Simulation summary

## MgGeTeO6(0001) surface (space group P-31c)
DFT (r2SCAN) results
remark: may be polar
surface energy: 2.3 J/m²

## GdIr2Ga2 (space group P4/nmm)
Meep, on r²SCAN results
contrast of the mask's dense lines: 96.7 %
mask's difference in best focus between two pitches: 6.3 nm

## CsNbS5 (space group P21/c)
r²SCANh results
energy of formation: -1.0 eV per atom

## Ga4V2O9 (space group C2/m), temperature: 300, mass of: V, mass: 10.0
Boltzmann equation in r²SCAN, with V's mass set to 10 results
remark: without scattering by spins
mean lattice thermal conductivity at 300 K by the Boltzmann equation in r2SCAN, with one element's mass changed: 13.18 W/(m K)
lattice thermal conductivity in its best direction at 300 K by the Boltzmann equation in r2SCAN, with one element's mass changed: 15.94 W/(m K)
lattice thermal conductivity in its worst direction at 300 K by the Boltzmann equation in r2SCAN, with one element's mass changed: 11.12 W/(m K)
ratio of the best direction's lattice thermal conductivity to the worst's at 300 K by the Boltzmann equation in r2SCAN, with one element's mass changed: 1.43
mean lattice thermal conductivity with one isotope of each element at 300 K by the Boltzmann equation in r2SCAN, with one element's mass changed: 13.28 W/(m K)
lattice thermal conductivity along a at 300 K by the Boltzmann equation in r2SCAN, with one element's mass changed: 11.53 W/(m K)

## SrCaFeTaO6 (space group P21)
DFT (r2SCAN) results
volume: 12 Å³ per atom

## Y5Al (space group C2/m)
r²SCAN+rVV10 results
bulk modulus: 45 GPa

## RuZn6 (space group Fm-3m)
isotropic Eliashberg theory in r²SCAN results
superconducting temperature by isotropic Eliashberg theory: 1.0 K

## Pd5Te6(131) surface (space group C2/m)
r²SCAN+rVV10 results
work function: 4.9 eV

## monoclinic Dy2O3
r²SCAN0 results
static permittivity: 20
measured: Dy2O3 (Ia-3): static permittivity 14

## ScInS3 (space group Cmc21)
hybrid DFT (HSE06) results
remark: without LO-TO splitting
top optical phonon: 371 cm⁻¹

## TlSe-type InGaSe2 (space group I4/mcm), (110) surface
r²SCAN+rVV10 results
ionization potential: 4.7 eV

## PdAs3 (space group Im-3)
isotropic Eliashberg theory in r²SCAN results
superconducting temperature by isotropic Eliashberg theory: 3.9 K

## TiV2C3 (space group C2/m)
phonons alone in r²SCAN, at 300 K results
mean free path of electrons at 300 K in r2SCAN, with any correction for spin-orbit coupling: 2.9 nm
phonon-limited resistivity at 300 K: 38.85 μΩ cm

## Sr3(BO3)As (space group P63/mmc), temperature: 300, mass of: Sr, mass: 137.3
Boltzmann equation in r²SCAN, with Sr's mass set to 137.3 results
share of the lattice thermal conductivity that is tunnelling between modes at 300 K by the Boltzmann equation in r2SCAN, with one element's mass changed: 4.93 %
share of the heat-carrying phonons' scattering that is by four-phonon collisions at 300 K by the Boltzmann equation in r2SCAN, with one element's mass changed: 7.5 %
free path beyond which half of the heat is carried at 300 K by the Boltzmann equation in r2SCAN, with one element's mass changed: 29.8 nm
lattice thermal conductivity along a at 300 K by the Boltzmann equation in r2SCAN, with one element's mass changed: 2.75 W/(m K)
lattice thermal conductivity along b at 300 K by the Boltzmann equation in r2SCAN, with one element's mass changed: 2.75 W/(m K)
lattice thermal conductivity along c at 300 K by the Boltzmann equation in r2SCAN, with one element's mass changed: 2.37 W/(m K)

## Nb2NiSi2 (space group C2/m)
DFT (r2SCAN) results
net moment: 0.0 μB per atom

## monoclinic Nb6C5 (space group C2/m)
DFT (r2SCAN) results
phonon-limited resistivity at 300 K along the best direction in r2SCAN: 28.55 μΩ cm

## Na2AuAs (space group Cmcm)
rev-vdW-DF2 results
density: 5.87 g/cm³
energy above competing phases: -73 meV/atom

## Ag2MgGeTe4 (space group I-4), temperature: 600, bands: hse06, carriers: electrons, doping: 19
strained cells' levels (r²SCAN, without spin-orbit coupling) results
electrons' deformation potential: 3.0 eV

## Ga2AlN3 (space group Imm2)
Boltzmann equation in r²SCAN results
share of the lattice thermal conductivity that is tunnelling between modes at 300 K by the Boltzmann equation in r2SCAN: 0.07 %
ratio of the best direction's lattice thermal conductivity to the worst's at 300 K by the Boltzmann equation in r2SCAN: 1.31
lattice thermal conductivity in its worst direction at 300 K by the Boltzmann equation in r2SCAN: 114.26 W/(m K)
mean width of the phonons, as a share of their frequency, at 300 K by the Boltzmann equation in r2SCAN: 0.33 %
mean lattice thermal conductivity at 300 K by the Boltzmann equation in r2SCAN: 127.03 W/(m K)

## VO (space group Pmmn)
r²SCAN+U, with HSE06's ε∞ results
static permittivity: 10

## Cd4Se3S (space group Pmn21)
r²SCAN+rVV10 results
volume: 28 Å³ per atom

## Ga3AlN4 (space group Pm)
DFT (r2SCAN) results
energy of formation: -0.9 eV per atom

## SrCu2GeSe4 (space group Ama2)
DFT (r2SCAN) results
electronic permittivity by r2SCAN: 8.29

## MgCdO2 (space group R-3m)
DFT (r2SCAN) results
electronic permittivity by r2SCAN: 4.18

## chalcopyrite ZnSiAs2 (space group I-42d)
DFT (r2SCAN) results
volume: 21 Å³ per atom

## Sc6Te2S(10-1) surface (space group P21/c)
DFT (r2SCAN) results
work function: 2.8 eV

## In4AsP3 (space group I-42m)
DFT (r2SCAN) results
volume: 26 Å³ per atom

## BeCdGe2As4 (space group I-42m), (001) surface
r²SCAN+rVV10 results
surface energy: 1.0 J/m²

## Sr4Cu2O7 (space group P21/c)
DFT (r2SCAN) results
electronic permittivity by r2SCAN: 6.72

## Sr3AgZn (space group P21/m)
DFT (r2SCAN) results
energy of formation: -0.2 eV per atom

## TmNbO4 (space group C2/c)
hybrid DFT (HSE06) results
remark: 4f levels left out
calculated least direct gap: 5.47 eV
calculated band gap with spin-orbit coupling: 5.29 eV

## Nb2PtTe6 (space group C2/m), (001) surface
r²SCAN+rVV10 results
work function: 5.2 eV